Calculated properties

We ran r2SCAN+rVV10 on CaAuBi (R3m) and found that its N(E_F) with SOC is 0.25 per eV per atom.
We ran r2SCAN+rVV10 on Ba2ZrOSe3 (Immm) and found that its modulus of elasticity in shear is 31.3 GPa, its modulus of elasticity in tension is 81.2 GPa, its Poisson's ratio (μ) is 0.30, its mass density is 5.52 g/cm³, its bulk modulus (K) is 66.4 GPa and its elastic anisotropy index Aᵁ is 2.9.
We ran r2SCAN on Sr2MgPd2Zn (Ibam) and found that its bare intraband plasma frequency ħω_p is 3.36 eV, its minimum unscreened plasma energy over polarizations is 2.21 eV, its lowest plasmon frequency is 6.39 eV, its localised surface plasmon Q factor (−ε_1/ε_2) for 633 nm light is 1.0, its total solar absorptance of an opaque surface is 34 % and its T_lum (film thickness 10 nm) is 40 %.
When K(NH3)2NH2 (C2221) is calculated with r2SCAN+rVV10 shifted to the HSE06 gap, the photon energy at which the direct absorption coefficient reaches 1 μm⁻¹ is 4.07 eV, the calculated onset energy in excess of the band gap E_g is 0.06 eV, the photon energy at which the direct absorption coefficient reaches 10 μm⁻¹ is 6.55 eV, the direct-transition absorption coefficient α(589 nm) is 0.00 per μm and the maximum theoretical PV efficiency for a 0.5-micrometer-thick absorber (direct absorption only) is 0.0 %.
We ran r2SCAN on K3PaU2O9 (P-3m1) and found that its net magnetization is 0.00 Bohr magnetons per atom.
When HfTiZn6 (P-6m2) is calculated with r2SCAN, the magnitude of the Ti quadrupole coupling constant is 8.28 MHz and the highest-frequency Ti NQR line is 1.77 MHz.
When ScPd6Au (P4/mmm) is calculated with r2SCAN, the color coordinate L* is 80, the colour parameter a* is -5, the CIELAB b* (+ yellow, − blue) is -6 and the CIE 1976 a,b chroma is 8.
We ran r2SCAN on the 119Sn Mössbauer spectrum of La2Sc3Sn4 (P21/c) and found that its average Mössbauer isomer shift (IS) referenced to CaSnO3 or SnO2 is 1.86 mm/s.
When Mn3Cr2Te8 (P-3m1) is calculated with r2SCAN+rVV10, the ΔH_f is -0.45 eV per atom.
We ran r2SCAN+rVV10 on In4Ga2Bi3 (P-1) and found that its modulus of elasticity in shear is 5.9 GPa, its modulus of elasticity in tension is 16.8 GPa, its Poisson's ratio (μ) is 0.42, its mass density is 8.40 g/cm³, its bulk modulus (K) is 33.1 GPa and its elastic anisotropy index Aᵁ is 5.1.
We ran r2SCAN on PtInGa (Pnma) and found that its bulk resistivity times mean free path along the axis where the product is largest is 10.4 ×10⁻¹⁶ Ω m².
We ran r2SCAN on KGaOS (Pmc21) and found that its calculated bandgap energy is 2.98 eV.
We ran r2SCAN on Ta6FeAs2 (P-62m) and found that its mean atomic volume is 16.3 Å³ per atom.
We ran r2SCAN on Mg2Rh3P (R-3m) and found that its mean Bader atomic volume of magnesium is 5.8 Å³, its mean Bader atomic volume of rhodium is 21.0 Å³ and its mean Bader atomic volume of phosphorus is 14.9 Å³.
When RbY(SeO3)2 (Pnma) is calculated with r2SCAN, the Rb-site V_zz is 4.19 ×10²¹ V/m², the Rb-site field-gradient asymmetry parameter is 0.12, the magnitude of the Rb quadrupole coupling constant is 13.5 MHz, the highest-frequency Rb NQR line is 6.77 MHz, the Y-site V_zz is 1.28 ×10²¹ V/m² and the Y-site field-gradient asymmetry parameter is 0.18.
We ran r2SCAN+U+rVV10 on MnInGaBr4 (P21/m) and found that its largest sphere-integrated spin magnetic moment is 4.39 μ_B.